formula	symmetry	case	expt.	method	remark	electron affinity [eV]
α-SnO	P4/nmm	sheet, 1 layer	SnO (P4/nmm): electron affinity = 3.8 eV (printed film about 4 nm thick, UPS)	DFT-LDA	-	2.71
Janus SnSSe	P3m1	sheet, 2 layers	-	r2SCAN+D3(BJ)	doubtful	5.55
tetragonal YVO4 (yttrium vanadate)	I41/amd	(100) face, thickness t = 3.6 Å	-	PBE+U	-	3.42
monoclinic hafnium dioxide (001) surface	P21/c	thickness t = 7.8 Å	HfO2 (phase not stated): electron affinity = 2.5 eV	DFT (PBEsol)	-	3.02
zinc-blende titanium(IV) carbide (110) surface	F-43m	thickness t = 6.7 Å	-	hybrid DFT (HSE06)	-	3.14
anatase TiO2	I41/amd	(110) surface, 12.0 Å film	TiO2 (anatase, I41/amd): electron affinity = 3.9 eV	hybrid DFT (HSE06)	-	3.99
ZnCl2	Pna21	(100) surface, 6.4 Å film	-	TPSS	-	2.73
trigonal AlBNP (11-20) surface	P3m1	thickness t = 7.9 Å	-	DFT (r2SCAN)	-	3.25
Ga3Te2Se	-	sheet	-	DFT-LDA	-	3.74
orthorhombic Al2As2InP (100) surface	Imm2	thickness t = 8.2 Å	-	PBE+D3	-	4.06
Al2CO	P-6m2	(11-20) surface, 8.7 Å film	-	HSE06@PBE	-	2.54
chalcopyrite ZnSnAs2	I-42d	(110) surface, 4.1 Å film	-	DFT (PBE)	-	4.20
high-pressure rhombohedral ClKO3 (11-20) surface	-	thickness t = 14.3 Å	-	DFT (r2SCAN)	-	0.93
YNbO4	P2/c	(001) surface, 5.3 Å film	-	DFT (PBE)	-	3.15
scheelite-type zirconium orthogermanate (001) surface	-	thickness t = 5.3 Å	-	PBE+rVV10L	-	3.80
C5Si3	-	sheet	-	DFT (PBEsol)	-	3.55
BiSbSTe2	R3m	sheet, 1 layer	-	PBEsol+D3(BJ)	doubtful	4.32
beta-AlGaO3 (100) surface	-	thickness t = 11.7 Å	-	HSE06@PBE	-	3.21
trigonal AlGa3N4 (11-20) surface	P3m1	thickness t = 6.3 Å	-	DFT-LDA	-	4.18
hexagonal Na3Bi	P63/mmc	(0001) surface, 4.8 Å film	-	hybrid DFT (HSE06)	-	2.39
CdCl2-type nickel dichloride	-	sheet, thickness of 3 layers	-	DFT-LDA	-	5.72
rhombohedral Pb2SSe (11-20) surface	R-3m	thickness t = 4.2 Å	-	DFT-LDA	-	3.55
ferroelectric sodium nitrite (110) surface	-	thickness t = 9.1 Å	-	HSE06@PBE	-	2.52
orthorhombic GeO4Si (010) surface	Cmmm	thickness t = 6.2 Å	-	DFT (PBE)	-	5.66
trigonal AlCu2GaO4 (11-20) surface	P-3m1	thickness t = 4.4 Å	-	DFT (PBE)	-	3.89
monoclinic AsGa2P (010) surface	Cm	thickness t = 5.9 Å	-	DFT (r2SCAN)	-	4.52
trigonal Cd2MgTe3 (11-20) surface	P3m1	thickness t = 4.7 Å	-	RPBE	-	3.02
O3-NaO2Sc (11-20) surface	-	thickness t = 4.7 Å	-	RPBE	-	1.07
rhombohedral B2O3 (boric oxide)	R-3c	sheet, thickness of 3 layers	-	rev-vdW-DF2	-	2.56
trigonal MoN2W (11-20) surface	P3m1	thickness t = 5.8 Å	-	DFT (PBE)	-	4.11
monoclinic MgTiO3 (magnesium titanium trioxide)	C2/m	(100) face, thickness t = 19.0 Å	-	PBE+U	-	3.71
rhombohedral Si3Sn (11-20) surface	R3m	hydrogen-terminated film, 8.1 Å thick	-	DFT (PBE)	-	3.53